compound & system & method & remark & result \\
\hline
pristine Re(0001) & ordered monolayer of the phosphonic acid C4H11O3P (R-PO(OH)2 → RPO3H* + ½ H2, R = butyl), surface density 4.36 molecules per nm², 2 in each cell & optB88-vdW on rev-vdW-DF2 geometries & this kind of calculation missed its lab check; such changes were mostly too negative; noisy by about 0.05 eV & coating-induced work function change -2.56 eV \\
bare m-WO3(001) surface & ordered monolayer of the thiol C7H8S (R-SH → RS* + H*, R = benzyl, H* on a surface anion), surface density 1.84 molecules per nm², 1 in each cell & optB88-vdW on rev-vdW-DF2 geometries & this kind of calculation missed its lab check; such changes were mostly too negative; protons moved, so the layer isn't quite the equation's product & ΔWF upon coating (vacuum-level offset, band bending not included) -1.27 eV \\
unmodified TiC (100) surface & ordered monolayer of the amine C8H19N (R-NH2 → RNH2*, R = octyl), surface density 5.36 molecules per nm², 1 in each cell & r2SCAN+rVV10 on rev-vdW-DF2 geometries & this kind of calculation missed its lab check; such changes were mostly too negative & coating-induced work function change -2.64 eV \\
pristine Ag(111) & ordered monolayer of the carboxylic acid C3H6O2 (R-COOH → RCOO* + ½ H2, R = ethyl), surface density 4.63 molecules per nm², 1 in each cell & rev-vdW-DF2 & this kind of calculation missed its lab check; such changes were mostly too negative & coating-induced work function change -0.16 eV \\
pristine Rh(111) & ordered monolayer of the phosphonic acid C2H7O3P (R-PO(OH)2 → RPO3H* + ½ H2, R = ethyl), surface density 4.6 molecules per nm², 2 in each cell & r2SCAN+rVV10 on rev-vdW-DF2 geometries & this kind of calculation missed its lab check; such changes were mostly too negative & coating-induced work function change -2.30 eV \\
pristine (110) surface of rutile SnO2 & ordered monolayer of the alcohol C18H38O (R-OH → RO* + H*, R = octadecyl, H* on a surface anion), surface density 4.66 molecules per nm², 2 in each cell & optB88-vdW on rev-vdW-DF2 geometries & this kind of calculation missed its lab check; sensitive to the slab's thickness; such changes were mostly too negative; protons moved, so the layer isn't quite the equation's product & ΔWF upon coating (vacuum-level offset, band bending not included) -2.17 eV \\
pristine Cu(110) & ordered monolayer of the thiol C18H38S (R-SH → RS* + ½ H2, R = octadecyl), surface density 4.46 molecules per nm², 2 in each cell & BEEF-vdW on rev-vdW-DF2 geometries & this kind of calculation missed its lab check; without the metal adatoms that real thiolates bind; such changes were mostly too negative; a thicker slab binds a little more weakly & coating-induced work function change -0.49 eV \\
hydroxyl-terminated α-Al2O3(0001) (bridging OH, 15.3 nm⁻²) & ordered monolayer of the aminosilane C15H33NSi (O-H* + R-SiMe2(NMe2) → O-SiMe2R* + HNMe2, R = undec-10-enyl), surface density 3.41 molecules per nm², 2 in each cell & r2SCAN+rVV10 on rev-vdW-DF2 geometries & this kind of calculation missed its lab check; such changes were mostly too negative & ΔWF upon coating (vacuum-level offset, band bending not included) 0.82 eV \\
bare NiAl(110) & ordered monolayer of the phosphonic acid C11H26NO3P (R-PO(OH)2 → RPO3H* + ½ H2, R = 11-aminoundecyl), 3.46 molecules per nm², 2 per cell & BEEF-vdW on rev-vdW-DF2 geometries & this kind of calculation missed its lab check; such changes were mostly too negative & coating-induced work function change -1.78 eV \\
bare Pt(111) & ordered monolayer of the sulfonic acid C10H5F17O3S (R-SO3H → RSO3* + ½ H2, R = 1H,1H,2H,2H-perfluorodecyl), 3.75 molecules per nm², 1 per cell & BEEF-vdW on rev-vdW-DF2 geometries & this kind of calculation missed its lab check; such changes were mostly too negative; includes a rearrangement of the surface & coating-induced work function change -0.34 eV \\
clean wurtzite ZnO(10-10) & ordered monolayer of the sulfonic acid C10H5F17O3S (R-SO3H → RSO3* + H*, R = 1H,1H,2H,2H-perfluorodecyl, H* on a surface anion), surface density 2.98 molecules per nm², 1 in each cell & optB88-vdW on rev-vdW-DF2 geometries & this kind of calculation missed its lab check; such changes were mostly too negative & ΔWF upon coating (vacuum-level offset, band bending not included) 0.70 eV \\
pristine Ru(0001) & ordered monolayer of the sulfonic acid C10H5F17O3S (R-SO3H → RSO3* + ½ H2, R = 1H,1H,2H,2H-perfluorodecyl), surface density 3.17 molecules per nm², 2 in each cell & r2SCAN+rVV10 on rev-vdW-DF2 geometries & this kind of calculation missed its lab check; such changes were mostly too negative & coating-induced work function change -0.83 eV \\
unmodified AlN (10-10) surface & ordered monolayer of the amine C18H39N (R-NH2 → RNH2*, R = octadecyl), surface density 3.24 molecules per nm², 1 in each cell & optB88-vdW on rev-vdW-DF2 geometries & this kind of calculation missed its lab check; such changes were mostly too negative; protons moved, so the layer isn't quite the equation's product & ΔWF upon coating (vacuum-level offset, band bending not included) -0.39 eV \\
pristine Ta(110) & ordered monolayer of the carboxylic acid C13H10O2 (R-COOH → RCOO* + ½ H2, R = biphenyl-4-yl), surface density 3.72 molecules per nm², 2 in each cell & rev-vdW-DF2 & this kind of calculation missed its lab check; such changes were mostly too negative; a carboxylate has bent over, and binds through its carbon too & coating-induced work function change -1.27 eV \\
bare tetragonal SrTiO3(001), SrO-ended & ordered monolayer of the phosphonic acid C4H11O3P (R-PO(OH)2 → RPO3H* + H*, R = butyl, H* on a surface anion), 4.95 molecules per nm², 3 per cell & r2SCAN+rVV10 on rev-vdW-DF2 geometries & this kind of calculation missed its lab check; such changes were mostly too negative & ΔWF upon coating (vacuum-level offset, band bending not included) 2.17 eV \\
pristine Ni(111) & ordered monolayer of the phosphonic acid C11H26NO3P (R-PO(OH)2 → RPO3H* + ½ H2, R = 11-aminoundecyl), surface density 3.85 molecules per nm², 1 in each cell & BEEF-vdW on rev-vdW-DF2 geometries & this kind of calculation missed its lab check; such changes were mostly too negative & coating-induced work function change -1.58 eV \\
bare tetragonal W2N(001), of the β-Mo2N type & ordered monolayer of the phosphonic acid C8H19O3P (R-PO(OH)2 → RPO3H* + ½ H2, R = octyl), surface density 3.64 molecules per nm², 2 in each cell & optB88-vdW on rev-vdW-DF2 geometries & this kind of calculation missed its lab check; such changes were mostly too negative; noisy by about 0.05 eV & coating-induced work function change -2.00 eV \\
bare MgO(100) & ordered monolayer of the thiol C8H18S (R-SH → RS* + H*, R = octyl, H* on a surface anion), 3.25 molecules per nm², 2 per cell & optB88-vdW on rev-vdW-DF2 geometries & this kind of calculation missed its lab check; such changes were mostly too negative; protons moved, so the layer isn't quite the equation's product & ΔWF upon coating (vacuum-level offset, band bending not included) 0.86 eV \\
bare Ti(0001) & ordered monolayer of the carboxylic acid C9H18O2 (R-COOH → RCOO* + ½ H2, R = octyl), 4.49 molecules per nm², 1 per cell & optB88-vdW on rev-vdW-DF2 geometries & this kind of calculation missed its lab check; r2SCAN+rVV10's magnetism here may be an artefact; such changes were mostly too negative; noisy by about 0.05 eV; a carboxylate has bent over, and binds through its carbon too; without spin, though the layer may be magnetic & coating-induced work function change -1.38 eV \\
bare rutile TiO2(110) & ordered monolayer of the carboxylic acid C7H5F9O2 (R-COOH → RCOO* + H*, R = 1H,1H,2H,2H-perfluorohexyl, H* on a surface anion), 2.61 molecules per nm², 1 per cell & r2SCAN+rVV10 on rev-vdW-DF2 geometries & this kind of calculation missed its lab check; sensitive to the slab's thickness; such changes were mostly too negative & ΔWF upon coating (vacuum-level offset, band bending not included) -0.26 eV \\
pristine Mo(110) & ordered monolayer of the alcohol C8H18O (R-OH → RO* + ½ H2, R = octyl), surface density 4.09 molecules per nm², 2 in each cell & rev-vdW-DF2 & this kind of calculation missed its lab check; such changes were mostly too negative & coating-induced work function change -1.98 eV \\
bare Au(111) & ordered monolayer of the alcohol C4H10O (R-OH → RO* + ½ H2, R = butyl), 3.92 molecules per nm², 2 per cell & r2SCAN+rVV10 on rev-vdW-DF2 geometries & this kind of calculation missed its lab check; such changes were mostly too negative; without the herringbone reconstruction & coating-induced work function change -0.90 eV \\
bare WC(0001), ending in W & ordered monolayer of the carboxylic acid C9H18O2 (R-COOH → RCOO* + ½ H2, R = octyl), surface density 5.47 molecules per nm², 2 in each cell & rev-vdW-DF2 & this kind of calculation missed its lab check; such changes were mostly too negative & coating-induced work function change -2.04 eV \\
hexagonal 4H-SiC(0001) with one OH per top-layer Si & ordered monolayer of the silanetriol C12H12O3Si (O-H* + R-Si(OH)3 → O-Si(OH)2R* + H2O, R = biphenyl-4-yl), surface density 3.49 molecules per nm², 2 in each cell & optB88-vdW on rev-vdW-DF2 geometries & this kind of calculation missed its lab check; on the hexagonally stacked one of this polytype's two terraces; such changes were mostly too negative; the silanes aren't cross-linked; the uncoated slab has two close forms, which differ in work function & ΔWF upon coating (vacuum-level offset, band bending not included) -0.67 eV \\
clean β-Mo2N (001) surface & ordered monolayer of the amine C18H39N (R-NH2 → RNH2*, R = octadecyl), surface density 5.54 molecules per nm², 1 in each cell & r2SCAN+rVV10 on rev-vdW-DF2 geometries & this kind of calculation missed its lab check; r2SCAN+rVV10's magnetism here may be an artefact; such changes were mostly too negative & coating-induced work function change -2.54 eV \\
unmodified RuAl (110) surface & ordered monolayer of the phosphonic acid C2H7O3P (R-PO(OH)2 → RPO3H* + ½ H2, R = ethyl), surface density 3.19 molecules per nm², 2 in each cell & r2SCAN+rVV10 on rev-vdW-DF2 geometries & this kind of calculation missed its lab check; r2SCAN+rVV10's magnetism here may be an artefact; such changes were mostly too negative & coating-induced work function change -1.52 eV \\
hydroxylated monoclinic ZrO2(-111) surface carrying 4.5 bridging OH per nm² & ordered monolayer of the aminosilane C12H29NSi (O-H* + R-SiMe2(NMe2) → O-SiMe2R* + HNMe2, R = octyl), surface density 2.25 molecules per nm², 1 in each cell & optB88-vdW on rev-vdW-DF2 geometries & this kind of calculation missed its lab check; such changes were mostly too negative; includes a rearrangement of the surface & ΔWF upon coating (vacuum-level offset, band bending not included) 0.16 eV \\
unmodified GaN (10-10) surface & ordered monolayer of the phosphonic acid C18H39O3P (R-PO(OH)2 → RPO3H* + H*, R = octadecyl, H* on a surface anion), surface density 3.04 molecules per nm², 1 in each cell & optB88-vdW on rev-vdW-DF2 geometries & this kind of calculation missed its lab check; such changes were mostly too negative; protons moved, so the layer isn't quite the equation's product & ΔWF upon coating (vacuum-level offset, band bending not included) 0.49 eV \\
pristine Ir(111) & ordered monolayer of the phosphonic acid C12H27O3P (R-PO(OH)2 → RPO3* + H2, R = dodecyl), surface density 4.49 molecules per nm², 2 in each cell & BEEF-vdW on rev-vdW-DF2 geometries & this kind of calculation missed its lab check; such changes were mostly too negative & coating-induced work function change -1.62 eV \\
pristine Al(111) & ordered monolayer of the thiol C18H38S (R-SH → RS* + ½ H2, R = octadecyl), surface density 3.63 molecules per nm², 1 in each cell & BEEF-vdW on rev-vdW-DF2 geometries & this kind of calculation missed its lab check; such changes were mostly too negative; a thicker slab binds a little more weakly & coating-induced work function change -0.79 eV \\
pristine Co(0001) & ordered monolayer of the phosphonic acid C12H24F3O3P (R-PO(OH)2 → RPO3H* + ½ H2, R = 12,12,12-trifluorododecyl), surface density 3.17 molecules per nm², 1 in each cell & rev-vdW-DF2 & this kind of calculation missed its lab check; such changes were mostly too negative & coating-induced work function change -0.24 eV \\
unmodified RuO2 (110) surface & ordered monolayer of the carboxylic acid C5H10O2 (R-COOH → RCOO* + H*, R = butyl, H* on a surface anion), surface density 3.4 molecules per nm², 2 in each cell & optB88-vdW on rev-vdW-DF2 geometries & this kind of calculation missed its lab check; r2SCAN+rVV10's magnetism here may be an artefact; such changes were mostly too negative; noisy by about 0.05 eV; without spin, though the layer may be magnetic & coating-induced work function change -0.75 eV \\